Calculated properties

| crystal | symmetry | functional | remark | result |
|---|---|---|---|---|
| Fe$_{3}$Pd | P4/mbm, no. 127 | r2SCAN meta-GGA | - | formation energy 0.01 eV per atom |
| InSeF | R3m | r²SCAN+rVV10 | - | volume 18.9 Å³ per atom |
| KSiBO4 | P31c | an optimally tuned hybrid (PBE-based) | - | calculated excess of the least direct gap over the band gap, by the optimally tuned hybrid 0.00 eV; tuned share of exact exchange at short range 36.5 %; spread of the Wannier function that it's tuned on 1.37 Å² |
| EuYN$_{2}$ | P4/mmm, no. 123 | r2SCAN meta-GGA | the magnetic order is undecided | largest atomic moment 6.22 μB; magnetisation 1.14 T; size of the spin polarisation at Fermi level 100 %; lead of parallel spins over the best other order 0.0 meV per magnetic atom |
| CsNiTe$_{3}$ | P6$_{3}$/mmc, no. 194 | r²SCAN+rVV10 | - | magnetic moment 0.00 μB per atom |
| PdSnBi | F-43m | r2SCAN meta-GGA | - | density 9.73 g/cm³; cohesive energy 3.43 eV/atom; states at Fermi level 0.632 per eV per atom |
| NaLiCO3 | P-62m | r2SCAN meta-GGA | - | formation energy -1.94 eV per atom |
| Eu3PI3 | R-3c | r²SCAN+rVV10 | - | density 5.97 g/cm³; energy above competing phases 66 meV/atom; cohesive energy 3.86 eV/atom |
| CaAgSn | Pnma, no. 62 | r2SCAN meta-GGA | - | volume 24.6 Å³ per atom |
| Na$_{3}$VCl$_{6}$ | P2$_{1}$/c, no. 14 | r²SCAN+U | - | volume 22.6 Å³ per atom |
| Cs$_{2}$TlLuF$_{6}$ | Fm-3m, no. 225 | r2SCAN meta-GGA | - | formation energy -3.33 eV per atom |
| ordered MnBr$_{0.5}$Cl$_{1.5}$ | P2$_{1}$, no. 4 | a study of an altermagnet's splitting in HSE06 (with r²SCAN+U+rVV10's k-mesh correction) | - | mean altermagnetic splitting in HSE06 0.083 eV |